Simulation summary

When the (110) facet of cubic CoNiZnGe (F4̄3m) (4.0 Å thick film) is calculated with MACE-MPA-0 (machine-learned potential), the E_surf is 1.1 J m⁻². We ran r²SCAN on a neutral missing Ni atom in tetragonal BaIrNiAs₂ (I4̄m2) (25-atom supercell) and found that its average outward movement of the atoms coordinating the defect site is -0.099 Å and its maximum atomic displacement in the host lattice is 0.115 Å.